Relaxed structures from a DFT study of these cases:
- an O vacancy with added H and F near the interface of amorphous Al2O3 on amorphous InGaZnO4
- an O vacancy near the interface of amorphous Al2O3 on amorphous InGaZnO4

They can include metastable forms and reference structures, such as a clean host or a free molecule. Learned potentials proposed many of the starting structures, and made any amorphous part.

A periodic cell (Al52FGa20HIn20O157Zn20), relaxed in r2SCAN:
271
Lattice="11 0 0 0 11 0 0 0 25.6374" pbc="T T T"
O 7.583 9.465 0.24
Ga 8.284 3.755 0.333
O 0.282 9.91 0.261
In 2.559 3.944 0.52
O 5.7 7.17 0.645
Zn 6.92 0.233 0.671
Zn 3.552 0.53 0.69
Ga 5.693 5.293 1.09
O 8.963 5.332 1.096
In 3.58 7.505 1.09
O 1.393 7.708 1.129
In 9.421 9.084 1.088
O 5.873 3.22 1.194
In 10.949 6.134 1.163
O 3.838 5.38 1.326
O 3.088 2.192 1.643
O 9.067 2.662 1.627
O 3.363 9.787 1.585
Zn 10.97 2.882 1.654
O 0.399 0.965 1.763
Zn 1.488 9.627 1.849
O 0.93 4.457 2.175
O 5.819 0.273 2.33
O 9.678 7.516 2.542
O 8.837 10.556 2.544
Ga 5.836 2.091 2.587
O 6.411 5.545 2.872
Zn 8.464 5.787 2.969
Ga 10.412 0.282 3.149
O 4.345 7.692 3.091
Ga 2.879 2.003 3.441
Zn 8.879 2.829 3.545
O 0.445 9.702 3.508
In 4.334 9.87 3.47
O 1.118 6.698 3.694
O 7.182 2.039 3.851
O 4.628 2.66 3.898
Zn 5.026 4.673 3.996
Ga 1.364 4.852 3.966
Ga 10.788 7.943 3.968
O 2.946 0.33 4.138
In 7.467 10.905 4.232
O 1.654 2.981 4.349
O 9.362 4.524 4.257
Zn 2.935 7.099 4.296
In 6.082 7.32 4.307
O 10.116 1.435 4.548
O 6.089 9.386 4.452
O 3.233 5.159 4.561
O 7.97 6.886 5.027
Zn 1.658 10.152 5.034
O 3.027 8.816 5.143
Ga 5.742 2.386 5.524
O 6.2 4.197 5.547
Zn 0.132 2.893 5.649
O 8.826 10.079 5.626
O 10.709 8.081 5.76
O 0.857 4.868 5.879
O 6.645 0.887 6.012
In 8.307 4.972 5.974
O 5.079 6.788 6.111
In 2.803 4.014 6.362
O 4.146 2.298 6.574
In 9.839 0.502 6.711
Zn 0.33 6.497 6.735
In 8.746 8.217 6.661
O 0.91 10.712 6.736
In 3.942 8.271 6.957
Zn 2.76 0.881 7.096
O 9.732 2.614 7.068
O 1.511 2.502 7.167
O 4.192 10.364 7.347
Zn 5.664 5.353 7.357
O 9.449 6.238 7.385
O 1.814 7.619 7.597
In 6.41 10.804 7.739
O 7.449 4.416 7.809
O 7.034 8.774 7.79
Ga 0.863 9.226 7.868
O 3.994 4.487 8.027
O 8.456 0.392 8.35
In 8.077 2.55 8.542
Ga 4.384 2.691 8.541
O 10.153 8.892 8.474
O 6.052 1.881 8.636
In 0.256 3.051 8.77
Zn 8.556 5.512 9.025
O 3.328 1.146 9.103
O 4.219 8.283 9.081
O 5.936 6.085 9.239
O 1.959 9.721 9.344
Ga 3.882 10.173 9.251
O 10.961 1.056 9.359
Zn 2.246 7.541 9.572
In 6.334 8.12 9.649
O 9.483 3.834 9.67
O 5.692 10.383 9.863
Zn 1.645 0.519 10.04
O 1.653 3.91 10.035
Ga 9.99 7.912 10.064
O 8.317 7.067 10.208
Ga 4.689 5.274 10.29
In 9.39 0.167 10.357
O 4.511 3.408 10.387
O 0.471 6.902 10.377
Zn 6.031 1.329 10.539
O 7.956 1.707 10.63
O 3.193 6.364 10.765
Ga 2.859 3.029 11.202
O 9.754 9.34 11.254
O 2.168 1.403 11.647
In 1.153 5.308 11.626
In 9.187 2.984 11.715
O 3.422 9.36 11.762
Ga 4.239 7.497 11.932
O 5.446 5.917 11.973
Zn 7.536 6.337 11.967
O 5.928 8.455 11.975
O 5.225 1.199 12.246
Zn 5.066 10.303 12.316
O 10.078 0.935 12.367
O 0.041 3.518 12.367
O 8.25 4.662 12.469
O 2.784 4.21 12.601
Ga 0.839 1.287 12.888
Ga 9.821 8.962 13.067
O 8.336 7.789 13.221
Ga 2.301 9.137 13.248
Zn 4.383 4.864 13.374
O 0.557 8.291 13.393
O 3.271 7.389 13.463
Ga 6.017 2.012 13.646
O 0.373 5.628 13.577
O 7.888 2.197 13.736
Ga 6.721 8.45 13.777
O 1.498 10.772 13.791
O 5.941 3.826 13.852
Al 7.758 4.114 14.072
O 6.31 10.205 14.059
Al 0.009 3.982 14.16
O 0.535 2.216 14.44
Al 0.625 6.975 14.6
O 9.521 9.994 14.569
In 9.398 1.114 14.797
O 9.365 3.83 14.976
O 7.473 5.667 15.004
O 3.083 9.267 15.064
O 5.748 7.63 15.237
O 5.358 1.459 15.326
O 4.144 5.717 15.278
Al 3.624 7.536 15.281
Al 1.891 10.476 15.532
O 10.224 7.262 15.621
O 3.087 3.354 15.741
O 1.981 6.765 15.656
Al 6.223 10.952 15.657
Al 5.843 5.737 15.783
O 0.788 4.271 15.861
Al 2.5 5.036 15.998
Al 8.674 6.485 16.049
Al 9.833 8.998 16.04
Al 1.372 2.523 16.076
O 7.846 0.39 16.24
O 2.191 0.992 16.287
Al 4.62 2.756 16.354
O 8.189 8.248 16.355
O 0.467 9.701 16.354
O 5.8 4.094 16.529
O 10.412 1.915 16.639
Al 9.55 3.526 16.799
O 5.534 9.778 16.769
Al 6.505 8.243 16.908
O 8.87 5.178 17.255
O 3.958 7.693 17.259
O 7.917 2.881 17.493
O 6.619 6.383 17.455
O 2.755 10.209 17.735
Al 7.866 1.165 17.835
Al 6.995 4.395 17.823
O 2.511 5.223 17.785
Al 4.199 9.338 17.839
O 4.317 1.951 17.895
O 1.542 2.614 18.021
Al 2.647 1.076 18.124
Al 1.019 9.62 18.062
Al 2.761 6.876 18.313
O 10.335 3.565 18.505
Al 10.862 1.805 18.613
Al 1.176 4.325 18.629
O 1.415 7.98 18.555
O 10.203 9.115 18.56
O 6.453 0.528 18.671
O 6.767 8.606 18.679
O 0.86 0.234 18.822
O 9.293 0.831 18.811
O 0.155 5.798 18.864
F 5.542 4.443 18.97
Al 9.513 5.101 19.157
Al 7.231 6.987 19.18
O 8.946 6.855 19.337
Al 10.735 7.484 19.267
H 7.746 4.703 19.355
Al 5.12 1.548 19.484
O 4.553 9.337 19.634
Al 9.473 10.308 19.671
Al 6.36 10.015 19.818
O 3.342 0.938 19.881
O 3.514 6.704 19.924
O 1.866 4.254 20.332
O 0.439 1.941 20.43
O 6.077 6.421 20.387
O 6.068 2.75 20.541
O 7.985 10.177 20.531
Al 0.958 0.224 20.713
Al 5.949 4.598 20.78
Al 4.859 7.759 20.755
O 5.535 0.345 20.899
O 9.742 4.739 20.911
O 2.068 9.79 20.857
Al 3.756 10.507 20.937
O 0.103 7.507 20.998
Al 2.917 5.492 21.055
O 10.443 10.374 21.094
Al 1.283 3.011 21.477
O 6.197 8.785 21.465
O 4.317 4.561 21.655
Al 0.025 5.805 21.81
Al 1.657 8.203 21.783
Al 6.61 1.639 21.877
O 3.603 8.222 22.004
O 1.8 6.295 22.146
Al 7.583 9.616 22.157
O 8.284 2.327 22.285
O 7.136 4.825 22.264
Al 8.833 4.192 22.356
O 0.978 0.501 22.533
O 2.67 2.468 22.518
O 0.408 3.992 22.627
O 3.843 10.931 22.769
Al 10.602 10.259 22.885
O 6.957 0.089 23.02
Al 4.122 3.362 22.958
O 9.055 9.087 23.007
O 9.753 5.957 23.073
O 5.595 2.399 23.158
Al 2.449 0.858 23.319
O 0.769 8.88 23.285
O 5.017 6.419 23.571
Al 4.14 7.891 23.636
Al 6.574 5.743 23.69
Al 9.264 7.47 23.777
Al 5.322 10.816 23.753
Al 8.739 1.755 23.913
O 10.003 0.533 24.215
O 9.307 3.562 24.222
O 7.564 7.159 24.185
Al 0.094 3.936 24.333
O 5.355 9.108 24.255
O 4.049 3.474 24.718
O 2.825 8.032 24.765
O 2.141 0.531 24.98
Al 5.715 2.644 25.04
Al 1.045 8.395 25.021
O 6.683 4.598 25.091
O 5.189 0.804 25.235
O 7.504 1.944 25.192
O 0.994 5.151 25.208
O 10.264 7.667 25.233
Al 6.561 8.215 25.21
O 0.574 2.577 25.353
Al 0.442 0.742 25.533

A periodic cell (Al52FGa20HIn20O157Zn20), relaxed in r2SCAN:
271
Lattice="11 0 0 0 11 0 0 0 25.6374" pbc="T T T"
O 7.593 9.468 0.238
Ga 8.292 3.752 0.326
O 0.294 9.919 0.261
In 2.572 3.946 0.513
O 5.712 7.172 0.64
Zn 6.93 0.237 0.666
Zn 3.564 0.535 0.687
Ga 5.704 5.295 1.083
O 8.973 5.329 1.088
In 3.591 7.508 1.085
O 1.406 7.716 1.129
In 9.43 9.09 1.089
O 5.888 3.224 1.187
In 10.96 6.14 1.171
O 3.85 5.382 1.32
O 3.102 2.198 1.64
O 9.072 2.661 1.624
O 3.374 9.792 1.58
Zn 10.975 2.887 1.658
O 0.411 0.97 1.768
Zn 1.499 9.634 1.85
O 0.936 4.46 2.18
O 5.828 0.278 2.325
O 9.683 7.517 2.542
O 8.846 10.559 2.545
Ga 5.844 2.096 2.583
O 6.418 5.548 2.869
Zn 8.469 5.785 2.96
O 4.351 7.695 3.088
Ga 10.42 0.287 3.15
Ga 2.885 2.006 3.437
Zn 8.884 2.832 3.542
O 0.452 9.704 3.508
In 4.343 9.873 3.466
O 1.121 6.701 3.693
O 7.187 2.042 3.851
O 4.635 2.663 3.894
Zn 5.029 4.677 3.991
Ga 1.369 4.855 3.968
Ga 10.791 7.947 3.97
O 2.951 0.332 4.13
In 7.473 10.909 4.232
O 9.361 4.528 4.255
Zn 2.938 7.103 4.29
In 6.087 7.322 4.306
O 1.665 2.982 4.354
O 6.097 9.388 4.447
O 10.12 1.439 4.548
O 3.237 5.164 4.561
O 7.972 6.89 5.031
Zn 1.666 10.156 5.032
O 3.033 8.818 5.141
Ga 5.743 2.388 5.522
O 6.2 4.199 5.546
Zn 0.136 2.891 5.649
O 8.829 10.082 5.629
O 10.71 8.082 5.762
O 0.858 4.867 5.876
O 6.645 0.888 6.011
In 8.306 4.974 5.972
O 5.084 6.79 6.111
In 2.805 4.012 6.358
O 4.146 2.296 6.572
In 9.843 0.503 6.716
Zn 0.33 6.495 6.733
In 8.746 8.218 6.661
O 0.914 10.712 6.735
In 3.942 8.27 6.956
Zn 2.759 0.88 7.097
O 9.733 2.615 7.07
O 1.511 2.503 7.169
O 4.192 10.363 7.347
Zn 5.663 5.353 7.358
O 9.45 6.237 7.385
O 1.815 7.617 7.596
In 6.408 10.804 7.738
O 7.449 4.415 7.807
O 7.035 8.775 7.792
Ga 0.863 9.224 7.864
O 3.992 4.485 8.026
O 8.454 0.393 8.351
In 8.074 2.551 8.543
Ga 4.382 2.69 8.54
O 10.153 8.89 8.472
O 6.05 1.88 8.636
In 0.253 3.049 8.77
Zn 8.557 5.51 9.022
O 3.325 1.145 9.105
O 4.217 8.281 9.081
O 5.933 6.083 9.241
O 1.957 9.719 9.342
Ga 3.879 10.171 9.251
O 10.959 1.052 9.355
Zn 2.244 7.538 9.57
In 6.331 8.118 9.649
O 9.481 3.833 9.674
O 5.688 10.382 9.866
Zn 1.642 0.515 10.041
O 1.648 3.906 10.039
Ga 9.988 7.908 10.06
O 8.315 7.062 10.208
Ga 4.685 5.271 10.291
In 9.386 0.166 10.356
O 4.508 3.404 10.388
O 0.469 6.899 10.378
Zn 6.026 1.327 10.539
O 7.95 1.709 10.631
O 3.19 6.361 10.765
Ga 2.856 3.025 11.203
O 9.746 9.335 11.249
In 1.15 5.303 11.628
O 2.162 1.4 11.65
In 9.181 2.982 11.72
O 3.413 9.359 11.764
Ga 4.231 7.493 11.933
O 5.442 5.91 11.977
Zn 7.53 6.328 11.964
O 5.919 8.45 11.974
O 5.227 1.197 12.251
Zn 5.059 10.3 12.315
O 10.069 0.931 12.356
O 0.037 3.508 12.375
O 8.242 4.657 12.482
O 2.783 4.206 12.601
Ga 0.825 1.29 12.886
Ga 9.809 8.951 13.059
O 8.325 7.778 13.218
Ga 2.288 9.135 13.248
Zn 4.384 4.856 13.376
O 0.544 8.285 13.399
O 3.26 7.388 13.462
O 0.362 5.623 13.573
Ga 6.019 2.005 13.652
O 7.892 2.195 13.753
Ga 6.712 8.44 13.776
O 1.48 10.769 13.791
O 5.936 3.817 13.873
Al 7.752 4.113 14.087
O 6.303 10.196 14.059
Al 10.994 3.982 14.168
O 0.498 2.203 14.446
Al 0.612 6.966 14.603
O 9.505 9.981 14.561
In 9.396 1.102 14.807
O 9.356 3.853 14.997
O 7.453 5.651 15.035
O 3.064 9.263 15.065
O 5.739 7.625 15.24
O 5.354 1.45 15.33
O 4.132 5.714 15.272
Al 3.609 7.533 15.279
Al 1.868 10.469 15.531
O 10.21 7.239 15.627
O 3.066 3.341 15.727
O 1.97 6.76 15.657
Al 6.217 10.942 15.657
Al 5.824 5.737 15.806
O 0.785 4.269 15.856
Al 2.493 5.029 15.99
Al 9.817 8.979 16.024
Al 1.349 2.519 16.079
Al 8.663 6.458 16.079
O 7.843 0.366 16.242
O 2.167 0.985 16.289
Al 4.587 2.735 16.349
O 8.182 8.23 16.361
O 0.443 9.694 16.357
O 10.395 1.922 16.65
O 5.73 4.096 16.563
Al 9.517 3.527 16.819
O 5.52 9.773 16.766
Al 6.495 8.242 16.904
O 8.838 5.169 17.308
O 3.949 7.689 17.253
O 7.881 2.865 17.467
O 6.599 6.379 17.479
O 2.739 10.202 17.732
Al 7.857 1.152 17.832
O 2.522 5.215 17.779
Al 4.185 9.334 17.835
O 4.294 1.941 17.895
Al 6.917 4.343 17.853
O 1.536 2.612 18.022
Al 2.626 1.063 18.126
Al 1.002 9.616 18.066
Al 2.754 6.872 18.309
O 10.331 3.562 18.518
Al 10.856 1.807 18.621
Al 1.189 4.321 18.631
O 1.413 7.978 18.554
O 10.203 9.111 18.588
O 6.439 0.524 18.665
O 6.788 8.63 18.667
O 0.851 0.234 18.823
O 9.285 0.836 18.816
O 0.172 5.799 18.858
H 5.599 4.426 18.969
Al 9.556 5.094 19.202
Al 7.243 7.023 19.178
Al 10.741 7.481 19.284
O 8.951 6.84 19.367
Al 5.097 1.529 19.481
F 7.774 4.549 19.496
O 4.557 9.328 19.625
Al 9.475 10.317 19.681
Al 6.362 10.017 19.815
O 3.33 0.915 19.882
O 3.512 6.708 19.919
O 1.884 4.258 20.33
O 6.07 6.416 20.342
O 0.449 1.946 20.436
O 6.028 2.74 20.516
O 7.985 10.193 20.535
Al 0.967 0.228 20.717
Al 5.988 4.59 20.723
Al 4.865 7.754 20.742
O 5.53 0.332 20.898
O 2.063 9.784 20.854
Al 3.755 10.484 20.945
O 9.828 4.737 20.951
O 0.125 7.495 21.012
Al 2.94 5.49 21.054
O 10.445 10.386 21.102
O 6.219 8.766 21.447
Al 1.305 3.015 21.479
O 4.348 4.567 21.637
Al 1.671 8.205 21.787
Al 6.608 1.638 21.86
Al 0.071 5.801 21.851
O 3.624 8.247 21.994
O 7.156 4.837 22.247
O 1.842 6.306 22.16
Al 7.59 9.613 22.155
O 8.283 2.332 22.267
Al 8.847 4.2 22.357
O 0.994 0.503 22.536
O 2.702 2.459 22.497
O 0.486 4.005 22.657
O 3.85 10.924 22.774
Al 4.143 3.369 22.94
Al 10.612 10.263 22.89
O 6.964 0.09 23.012
O 9.064 9.088 23.006
O 5.611 2.4 23.149
O 9.784 5.957 23.099
Al 2.465 0.864 23.318
O 0.778 8.883 23.288
O 5.028 6.428 23.558
Al 4.152 7.899 23.628
Al 6.583 5.745 23.674
Al 9.278 7.473 23.783
Al 5.333 10.821 23.752
Al 8.744 1.756 23.895
O 10.012 0.538 24.211
O 9.323 3.559 24.202
O 7.575 7.159 24.18
O 5.371 9.112 24.249
Al 0.106 3.945 24.342
O 4.06 3.479 24.703
O 2.838 8.04 24.761
O 2.151 0.546 24.98
Al 5.726 2.652 25.03
Al 1.056 8.402 25.024
O 6.691 4.599 25.078
O 5.202 0.81 25.231
O 7.516 1.951 25.182
O 1.004 5.16 25.221
O 10.273 7.676 25.241
Al 6.574 8.216 25.205
O 0.58 2.584 25.362
Al 0.452 0.75 25.534

A periodic cell (Al52FGa20HIn20O157Zn20, charge +2), relaxed in r2SCAN:
271
Lattice="11 0 0 0 11 0 0 0 25.6374" pbc="T T T"
O 7.577 9.495 0.229
O 0.269 9.899 0.245
Ga 8.265 3.743 0.376
In 2.539 3.949 0.548
O 5.66 7.168 0.603
Zn 3.546 0.532 0.712
Zn 6.966 0.259 0.752
Ga 5.667 5.296 1.117
O 8.942 5.33 1.108
In 3.555 7.514 1.103
O 1.377 7.7 1.126
In 9.407 9.083 1.077
O 5.855 3.231 1.207
In 10.928 6.13 1.163
O 3.815 5.387 1.334
O 9.083 2.65 1.631
O 3.329 9.794 1.604
O 0.392 0.953 1.747
O 3.073 2.194 1.662
Zn 10.983 2.872 1.67
Zn 1.454 9.63 1.861
O 0.929 4.471 2.154
O 5.788 0.284 2.36
O 8.761 10.613 2.447
O 9.639 7.534 2.535
Ga 5.767 2.113 2.603
O 6.377 5.566 2.877
Zn 8.433 5.822 2.98
Ga 10.341 0.292 3.095
O 4.291 7.689 3.099
Ga 2.821 2.02 3.462
Zn 8.84 2.872 3.539
O 0.374 9.717 3.495
In 4.249 9.87 3.512
O 1.044 6.704 3.698
O 7.146 2.083 3.828
O 4.57 2.684 3.914
Zn 4.973 4.698 3.999
Ga 1.322 4.867 3.977
Ga 10.726 7.965 3.981
In 7.357 10.921 4.147
O 2.881 0.353 4.169
O 1.566 3.001 4.323
O 9.357 4.554 4.258
Zn 2.866 7.105 4.29
In 6.023 7.326 4.313
O 10.081 1.458 4.485
O 6.008 9.388 4.476
O 3.186 5.173 4.582
O 7.926 6.891 4.993
Zn 1.575 10.18 5.045
O 2.938 8.828 5.13
Ga 5.701 2.43 5.521
O 6.169 4.235 5.531
O 8.761 10.052 5.462
Zn 0.118 2.951 5.67
O 10.649 8.122 5.779
O 6.567 0.894 5.947
O 0.842 4.911 5.913
In 8.28 4.988 5.967
O 5.033 6.824 6.128
In 2.778 4.083 6.432
In 9.756 0.54 6.473
O 4.128 2.357 6.606
In 8.655 8.238 6.589
O 0.807 10.753 6.734
Zn 0.276 6.536 6.753
In 3.86 8.3 6.942
O 9.717 2.623 7.022
Zn 2.729 0.939 7.105
O 1.489 2.525 7.171
O 4.121 10.407 7.318
Zn 5.65 5.395 7.362
O 9.387 6.307 7.393
O 1.732 7.688 7.613
In 6.33 10.819 7.669
O 7.414 4.423 7.786
O 7.023 8.815 7.79
Ga 0.798 9.297 7.895
O 8.419 0.407 8.124
O 4.005 4.532 8.071
In 8.073 2.543 8.487
O 6.066 1.867 8.635
Ga 4.406 2.713 8.556
O 10.099 9.049 8.624
In 0.238 3.039 8.796
Zn 8.51 5.511 9.019
O 3.312 1.178 9.138
O 4.18 8.33 9.052
Ga 3.854 10.229 9.228
O 5.939 6.115 9.257
O 1.933 9.77 9.351
O 10.917 1.131 9.588
O 9.417 3.801 9.62
Zn 2.248 7.628 9.578
In 6.295 8.148 9.642
O 5.676 10.387 9.831
O 1.736 3.875 9.958
In 9.337 10.894 9.957
Zn 1.619 0.517 10.13
Ga 9.978 7.884 10.121
O 8.309 7.056 10.228
Ga 4.678 5.275 10.282
O 4.572 3.404 10.38
O 0.49 6.925 10.361
Zn 6.099 1.284 10.543
O 8.054 1.476 10.579
O 3.199 6.408 10.748
Ga 2.905 2.97 11.155
O 9.728 9.347 11.296
In 1.277 5.333 11.527
In 9.195 2.835 11.65
O 2.196 1.382 11.716
O 3.408 9.361 11.807
Zn 7.505 6.237 11.918
O 5.434 5.918 11.986
Ga 4.229 7.499 11.96
O 5.916 8.467 11.953
O 10.972 3.697 12.11
O 5.236 1.217 12.238
Zn 5.05 10.319 12.319
O 8.158 4.522 12.399
O 2.857 4.208 12.493
O 10.154 1.135 12.793
Ga 0.979 1.294 13.07
Ga 9.814 8.883 13.074
O 8.328 7.669 13.256
Ga 2.317 9.156 13.302
Zn 4.37 4.862 13.38
O 0.59 8.274 13.368
O 3.267 7.375 13.504
O 0.69 5.569 13.632
Ga 5.943 2.036 13.677
Ga 6.721 8.426 13.725
O 7.801 2.181 13.813
Al 0.04 3.981 13.841
O 1.533 10.766 13.934
O 5.892 3.843 13.991
Al 7.779 4.028 14.041
O 6.286 10.171 14.047
O 1.026 2.615 14.335
Al 0.739 6.976 14.582
O 9.511 9.904 14.556
In 9.326 1.028 14.764
O 9.531 3.885 14.802
O 7.485 5.477 15.141
O 3.132 9.243 15.114
O 5.804 7.578 15.228
O 4.128 5.711 15.317
Al 3.645 7.519 15.313
O 5.337 1.445 15.37
O 10.281 7.24 15.523
Al 6.212 10.928 15.637
Al 1.963 10.444 15.663
O 3.09 3.412 15.839
Al 5.805 5.706 15.811
O 1.995 6.782 15.766
Al 8.749 6.479 15.931
Al 9.879 8.958 16.005
Al 1.442 2.53 16.086
Al 2.509 5.068 16.11
O 7.856 0.281 16.21
O 2.279 1.005 16.317
O 10.584 1.86 16.428
Al 4.606 2.746 16.401
O 0.74 4.263 16.406
O 8.257 8.186 16.366
O 0.482 9.665 16.404
Al 9.917 3.56 16.6
O 5.731 4.104 16.75
O 5.567 9.755 16.773
Al 6.556 8.222 16.878
O 8.132 2.829 17.097
O 9.026 5.178 17.154
O 4.018 7.675 17.301
Al 7.344 4.37 17.363
O 6.675 6.346 17.428
Al 7.932 1.184 17.725
O 2.755 10.171 17.723
Al 4.23 9.331 17.839
O 4.312 1.948 17.933
O 2.645 5.23 17.891
O 1.568 2.541 18.122
Al 1.015 9.576 18.113
Al 2.667 1.055 18.161
Al 2.816 6.891 18.363
O 10.311 3.484 18.507
Al 1.184 4.316 18.472
O 6.517 0.602 18.636
O 1.442 7.949 18.613
O 10.216 9.053 18.628
O 9.338 0.815 18.73
Al 10.914 1.777 18.659
O 6.783 8.568 18.669
O 0.145 5.77 18.823
O 0.868 0.188 18.868
Al 9.545 5.042 18.979
F 7.636 4.495 19.128
Al 7.193 6.92 19.116
Al 10.763 7.438 19.296
O 8.908 6.743 19.382
Al 5.138 1.559 19.472
O 4.593 9.36 19.637
Al 9.492 10.312 19.659
Al 6.4 10.036 19.76
O 3.364 0.912 19.909
O 3.522 6.734 19.997
O 1.785 4.309 20.348
O 6.032 6.275 20.298
O 0.406 1.913 20.476
O 6.001 2.878 20.479
O 7.997 10.199 20.51
Al 0.957 0.199 20.747
Al 4.884 7.75 20.782
O 5.602 0.389 20.874
O 9.524 4.85 20.896
H 9.022 5.697 20.902
O 2.072 9.775 20.862
Al 5.962 4.615 21.025
O 0.157 7.425 21.024
Al 3.765 10.484 20.955
Al 2.905 5.485 21.068
O 10.436 10.356 21.106
O 6.261 8.718 21.438
Al 1.256 3.026 21.459
O 4.282 4.553 21.704
Al 6.588 1.675 21.849
Al 1.702 8.22 21.811
Al 0.148 5.84 21.954
O 3.64 8.302 22.015
Al 7.591 9.631 22.138
O 8.263 2.352 22.289
O 1.881 6.297 22.254
O 7.175 4.856 22.364
Al 8.852 4.146 22.514
O 0.987 0.461 22.556
O 2.591 2.508 22.565
O 0.244 3.997 22.566
O 3.876 10.989 22.758
Al 10.595 10.241 22.897
O 6.978 0.121 23.018
Al 4.071 3.356 23.003
O 9.733 5.976 23.048
O 9.047 9.081 22.999
O 5.582 2.436 23.136
Al 2.447 0.856 23.335
O 0.761 8.853 23.283
O 5.036 6.447 23.48
Al 4.151 7.912 23.647
Al 6.568 5.778 23.783
Al 9.25 7.485 23.796
Al 5.339 10.846 23.778
Al 8.672 1.681 23.914
O 9.981 0.516 24.203
O 7.568 7.175 24.236
O 5.365 9.131 24.245
O 9.293 3.54 24.252
Al 0.084 3.887 24.342
O 4.033 3.468 24.746
O 2.829 8.037 24.765
O 2.147 0.506 24.988
Al 1.045 8.389 25.029
Al 5.698 2.651 25.066
O 6.665 4.6 25.123
O 7.483 1.951 25.211
O 0.967 5.134 25.169
O 10.263 7.655 25.231
Al 6.551 8.25 25.232
O 5.185 0.825 25.251
O 0.584 2.547 25.337
Al 0.442 0.723 25.531
